Simulation summary

LaBiO4 [C2/c] was studied in HSE06 hybrid DFT, where its calculated band gap equals 2.63 eV.

Within DFT (PBEsol), SrSn2O3 [Cmcm] is found to have a formation energy of -1.90 eV per atom.

Within HSE06 hybrid DFT, a (10-10)-oriented Y2SnC surface [P63/mmc] (slab thickness = 12.4 Å) is found to have a calculated band gap of 0.00 eV.

Within r2SCAN meta-GGA, a (010)-oriented La2PtSn2 surface [C2/m] (slab thickness = 7.0 Å) is found to have a mean distance to the nearest neighbour of 2.859 Å, a distance between the film's outermost nuclei of 5.091 Å and a shortest distance between two atoms of 2.620 Å.